Computed values

| Formula | Symmetry | Case | Functional | Remark | Result |
|---|---|---|---|---|---|
| MgZrFe4 | F-43m | - | DFT (PBEsol) | - | formation energy -0.18 eV/atom |
| KRbLaYS$_4$ | P2/m | - | MACE-MPA-0 (machine-learned potential) | - | elastic Debye temperature 279.4 K |
| CsLiCu$_2$Br$_4$ | I222 | +1% uniaxial deformation along [100], cell otherwise fixed | MACE-MPA-0+D3(BJ) (machine-learned potential) | - | energy relative to the unstrained cell 0.229 meV/atom; uniaxial stress, positive in tension 0.226 GPa |
| LaYO$_2$BrI | Imm2 | - | rVV10 | - | bulk modulus 38 GPa |
| V$_6$RhNi | Pm$\bar{3}$ | - | SCAN+rVV10 | - | volume 12.7 Å³/atom |
| SrCa$_2$PbTe$_4$ | P2/m | - | r²SCAN-L | doubtful | electron effective mass 0.42 m_e |
| Co$_2$ZrGe$_2$ | I4/mmm | -0.8% isotropic strain within the (110) plane | r²SCAN+rVV10 | - | volume 14.1 Å³/atom |
| MgHg$_3$S$_2$Te$_2$ | Pm | - | DFT (PBEsol) | - | lowest optical phonon at the zone centre (negative if imaginary) 14.77 cm⁻¹ |
| Mn3PtN | P-4m2 | - | DFT (PBEsol) | - | elastic constant C33 341.8 GPa; elastic constant C44 95.61 GPa; largest spin moment on one atom 2.569 μB; Poisson's ratio (Hill average) 0.255; longitudinal speed of sound in a polycrystal 5.399 km/s; transverse speed of sound in a polycrystal 3.096 km/s |
| MgCaTe$_2$ | P4/mmm | - | PET-OMAD-S (machine-learned potential) | - | volume 28.6 Å³/atom |
| Cu2CdSiSe4 | Pmn21 | - | PET-OMat-S (machine-learned potential) | - | volume 23.1 Å³/atom |
| YAuZnIn | F$\bar{4}$3m | - | DFT (PBEsol) | - | density of states within about 0.2 eV of the Fermi level 0.325 states/eV per atom; mean Fermi velocity 9.223 10⁵ m/s; shear modulus (Hill average) 28.34 GPa; Young's modulus (Hill average) 76.99 GPa; elastic constant C11 112.0 GPa; elastic constant C12 79.79 GPa |
| Sn$_2$HgO$_2$Cl$_2$ | C2/m | - | r²SCAN+rVV10 | - | density 6.039 g/cm³; mean distance to the nearest neighbour 2.357 Å; lattice constant a 11.91 Å; lattice constant b 3.764 Å; lattice constant c 8.327 Å; β of the conventional cell 127.2 ° |
| KTaF$_6$ | Fm$\bar{3}$m | - | r2SCAN meta-GGA | doubtful | electron effective mass 7.93 m_e |
| MoSi2-type Au$_2$Al | - | +3% isotropic strain within the (110) plane | HSE06 hybrid DFT | - | lowest optical phonon at the zone centre (negative if imaginary) 57.54 cm⁻¹ |
| WCo$_2$ | Cmcm | - | HSE06 hybrid DFT | - | lowest optical phonon at the zone centre (negative if imaginary) 115.6 cm⁻¹ |